First-principles data

| compound | case | functional | remark | core-level Mo 3d5/2 binding energy (from the Fermi level, calibrated to one measured line) [eV] | core-level Mo 3d5/2 binding-energy shift (relative to the substrate's own line) [eV] |
|---|---|---|---|---|---|
| Mo(110) with half a monolayer of O adsorbed at three-fold hollows in a (2×1) pattern | surface Mo atom (bonded to 2 O and 10 Mo, and to Ru of the adsorbate; 1.1 Å below the adsorbate-free surface's top heavy atom) beside intact adsorbed (benzene)(1,3-cyclohexadiene)ruthenium, coverage 0.89 per nm² | PBEsol ΔSCF on r2SCAN+rVV10 geometries | its lab check passed, but had no case like this; partly dissociated, with a bond stretched by over 18%; at best metastable, as a reacted form is lower | 228.14 | 0.24 |